- KNi2Cu2Sn2 (0001) surface (R-3m, no. 166): r2SCAN meta-GGA specific surface energy 0.44 J/m2